Computed values

- P63/mmc C(0001) on a R-3m NaInS2(10-14) substrate: r2SCAN+rVV10 with HSE06 band edges (remark: this method failed a lab check: a barrier's change between two metals on one substrate) n-type SBH 1.43 eV, p-type SBH 1.37 eV
- MoSi2/Si(100) interface, with Au segregated at the interface: r2SCAN meta-GGA interface energy per unit area 1.65 J m⁻²
- P6422 TaSi2(0001) grown on P6/mmm HfB2(0001): r2SCAN+rVV10 W_sep 4.91 J m⁻², shortest nearest-neighbour distance across the interface 2.60 Å, work function of TaSi2 minus that of HfB2 -0.48 eV
- Pb/AlAs(001) interface: r2SCAN meta-GGA interface energy per unit area 0.69 J m⁻²